First-principles data

When a Zn atom (bonded to 4 O; 3.99 Å from the defect) at an O vacancy holding two H (charge 0; as two H on metals; the missing O was bonded to 1 In, 1 Ga and 2 Zn; nearest metals Ga at 1.9 Å, Zn at 2.1 Å, Zn at 3.1 Å, In at 3.3 Å and In at 3.4 Å) in a-InGaZnO4 obtained at a quenching rate of 270 K ps⁻¹ is calculated with DFT-r2SCAN (remark: such values missed their lab check; a learned potential made the glass; includes a lasting rearrangement of the glass), the zinc-67 quadrupolar coupling C_Q is -15.2 MHz and the asymmetry parameter of the nuclear quadrupole interaction is 0.87.